Simulation summary

LAK run on Ti vacancy in a stack of amorphous HfO2 between TiN(001) electrodes with 5.2 more O per nm², located in the electrode at a distance of 4.3 Å from interface #1, CN = 6 (N), areal concentration 8.6×10¹³ cm⁻² (remark: one site in one model; not checked against measurements) finished: formation enthalpy at the electrode's Fermi level, hcp titanium reference = 2.50 eV